Calculated properties

| Compound | Symmetry | Theory | Energy of formation [eV per atom] | lab value |
|---|---|---|---|---|
| manganese aluminate spinel | Fd-3m, cubic | HSE06 | -2.8 | formation enthalpy = -2100 kJ/mol (298 K) |
| lithium gadolinium copper telluride (LiGdCuTe<sub>4</sub>) | Pmm2, orthorhombic | r2SCAN | -0.8 | - |